Simulation summary

revTPSS run on SnBiSbTe4, 2D slab (remark: doubtful) finished: ionization energy = 5.16 eV
DFT-LDA run on In4Te2SeS, 2D slab, uniaxial strain of -0.75% parallel to the shortest primitive vector (remark: doubtful) finished: ionization energy = 5.46 eV
DFT (PBEsol) run on GaBSb2 [R3m], on the lattice of InBSb2 (remark: doubtful) finished: density of states within about 0.2 eV of the Fermi level = 0.114 states/eV per atom
DFT (PBE) run on trigonal copper gallium sulfide [P3m1], biaxially strained by +2% in the (10-10) plane finished: lattice constant c = 6.353 Å, density = 4.112 g/cm³, mean distance to the nearest neighbour = 2.296 Å, shortest distance from S to its first shell of neighbours = 2.246 Å, longest distance from S to its first shell of neighbours = 2.449 Å, strain normal to the (10-10) plane = -1.614 %; vs experimental value: unstrained CuGaS2 (gallite, I-42d): density 4.35 g/cm³ (calculated from X-ray cell)